Task: estimate the HSE06 on r2SCAN geometries result for an O atom (bonded to 1 In and 3 Ga; to 1 In and 2 Ga without the defect; 2.47 Å from the defect) at interstitial H (charge -1; as H on metal; nearest metals Zn at 1.7 Å, Ga at 1.9 Å, Zn at 2.6 Å, Ga at 2.9 Å and In at 3.0 Å) in amorphous In-Ga-Zn oxide (In:Ga:Zn = 1:2:1) (remark: such values missed their lab check; a learned potential made the glass; usually not the lowest form at this charge; includes a lasting rearrangement of the glass).
Answer: quadrupole coupling C_Q of ¹⁷O 3.72 MHz

Q: What does DFT (r2SCAN) give for an O atom (bonded to 2 In and 1 Ga; to 2 In and 1 Zn without the defect; 2.33 Å from the defect) at an O vacancy (charge +2; the missing O was bonded to 1 In and 2 Ga; nearest metals In at 2.1 Å, Ga at 2.6 Å, Ga at 2.7 Å, Zn at 3.2 Å and In at 3.3 Å) in amorphous InGaZnO_x (In/Ga/Zn molar ratio 2/1/1) (remark: such values missed their lab check; a learned potential made the glass)?
A: The quadrupole coupling C_Q of ¹⁷O is 6.49 MHz and the field-gradient asymmetry η is 0.17.